EAM (force field) gives Fe3CoPdNi in Amm2 (-1.5% uniaxial strain along [001]) a strain energy per atom of 0.293 meV/atom and a uniaxial tensile stress (negative in compression) of -0.454 GPa. PBE predicts that Ni4GeSi3 in R3 (-0.75% biaxial strain in the (10-10) plane) has an electronic density of states near the Fermi level (within about 0.2 eV) of 0.354 states/eV per atom, a strain energy per atom of 0.980 meV/atom and an avg. in-plane stress (+ = tension) of -1.679 GPa.